Calculated properties

substitutional carbon (C_O) near the interface in an amorphous HfO2-on-InGa3Zn2O8 stack, both layers amorphous, distance from interface 1 into the amorphous InGa3Zn2O8: 1.9 Å by HSE06 (remark: one site in one model; a metastable level; the glass itself may hold the carrier; includes a wider rearrangement of the stack; this method missed its lab check) → +3/+2 trap level above the valence band edge of amorphous InGa3Zn2O8 2.41 eV, +1/0 trap level above the valence band edge of amorphous InGa3Zn2O8 2.44 eV
interstitial Cu atom in the vicinity of the a-Al2O3/a-InGa3Zn2O8 interface, amorphous InGa3Zn2O8 layer, 1.0 Å away from interface 2, bonded to 4 oxygen atom(s) when the charge is +3 and 2 when it is +1 by r²SCAN (remark: one site in one model; the glass itself may hold the carrier; includes a wider rearrangement of the stack; the defect moves or rebonds away from this site; not converged with the cell's size) → +3/+2 trap level above the valence band edge of amorphous InGa3Zn2O8 0.16 eV